First-principles data

Q: What does GGA-PBEsol give for CsCl-type AuY (remark: without LO-TO splitting)?
A: The top zone-centre optical mode is 105 cm⁻¹.

Task: estimate the GGA-PBEsol result for tetragonal LiLa2AuO2Te2 [P-4m2] (remark: without LO-TO splitting).
Answer: top zone-centre optical mode 403 cm⁻¹

Q: What does PET-OMat-S (machine-learned potential) give for monoclinic Ti4VSe8 [C2/m] (remark: without LO-TO splitting)?
A: The top zone-centre optical mode is 311 cm⁻¹.

Q: What does PET-OMAD-S+D3(BJ) (machine-learned potential) give for trigonal Mg3SSe2 [P3m1] (remark: without LO-TO splitting)?
A: The top zone-centre optical mode is 382 cm⁻¹.

Task: estimate the MACE-MPA-0 (machine-learned potential) result for tetragonal MnCoPd2Ge8 [I4mm] (remark: not the ground state; without LO-TO splitting).
Answer: top zone-centre optical mode 181 cm⁻¹

Q: What does PET-OMat-S (machine-learned potential) give for Sc4MnRu [Pmmn] (remark: without LO-TO splitting)?
A: The top zone-centre optical mode is 263 cm⁻¹.

Q: What does PET-OMat-S (machine-learned potential) give for Hg3SeTe2 [I-4m2] (remark: without LO-TO splitting)?
A: The top zone-centre optical mode is 138 cm⁻¹.

Q: What does MACE-MPA-0 (machine-learned potential) give for monoclinic RuInS4 [P2_1/c] (remark: without LO-TO splitting)?
A: The top zone-centre optical mode is 359 cm⁻¹.

Q: What does SevenNet-l3i5 (machine-learned potential) give for AsAuF6 [Fm-3m] (remark: without LO-TO splitting)?
A: The top zone-centre optical mode is 606 cm⁻¹.

Q: What does PET-OMAD-S+D3(BJ) (machine-learned potential) give for C6H4N2Se [P21/c] (at 6 GPa) (remark: without LO-TO splitting)?
A: The top zone-centre optical mode is 3146 cm⁻¹.

Q: What does r²SCAN+D3(BJ) give for C22H19NOSe [P1] (at 1 GPa) (remark: without LO-TO splitting)?
A: The top zone-centre optical mode is 3215 cm⁻¹.

Q: What does r²SCAN give for orthorhombic Ti3SnN [Cmcm] (remark: without LO-TO splitting)?
A: The top zone-centre optical mode is 598 cm⁻¹.

Q: What does GFN1-xTB (tight binding) give for hcp palladium [P6_3/mmc] (remark: without LO-TO splitting)?
A: The top zone-centre optical mode is 183 cm⁻¹.

Q: What does PET-OMat-S (machine-learned potential) give for ScPtCuIn [F-43m] (remark: without LO-TO splitting)?
A: The top zone-centre optical mode is 212 cm⁻¹.

Q: What does SevenNet-l3i5 (machine-learned potential) give for monoclinic NbAu6Ag [C2/m] (remark: without LO-TO splitting)?
A: The top zone-centre optical mode is 144 cm⁻¹.

Q: What does EAM (force field) give for Fe3Co4Ni5 [Pmm2] (remark: without LO-TO splitting)?
A: The top zone-centre optical mode is 310 cm⁻¹.

Task: estimate the GGA-PBEsol result for tetragonal EuAuZn2Ge [I4mm] (remark: without LO-TO splitting).
Answer: top zone-centre optical mode 213 cm⁻¹

Task: estimate the PET-OMat-S (machine-learned potential) result for tetragonal CoNi3 [P4/nmm] (remark: without LO-TO splitting).
Answer: top zone-centre optical mode 286 cm⁻¹

Q: What does rVV10 give for monoclinic Co3PtSe4S4 [C2/m] (remark: without LO-TO splitting)?
A: The top zone-centre optical mode is 321 cm⁻¹.

Task: estimate the MACE-MPA-0 (machine-learned potential) result for Ga2BiSbO8 [Immm] (remark: without LO-TO splitting).
Answer: top zone-centre optical mode 690 cm⁻¹

Q: What does MACE-MPA-0 (machine-learned potential) give for hexagonal Cr4AlN3 [P6_3/mmc] (remark: without LO-TO splitting)?
A: The top zone-centre optical mode is 469 cm⁻¹.

Q: What does rVV10 give for orthorhombic C2N2Te3 [Pnma] (remark: without LO-TO splitting)?
A: The top zone-centre optical mode is 2080 cm⁻¹.

Task: estimate the DFT-LDA result for tetragonal Ge2TeSe [P4/mmm] (remark: without LO-TO splitting).
Answer: top zone-centre optical mode 107 cm⁻¹

Task: estimate the PET-OMat-S (machine-learned potential) result for hexagonal Cd4ZnGaN2 [P-6m2] (remark: without LO-TO splitting).
Answer: top zone-centre optical mode 327 cm⁻¹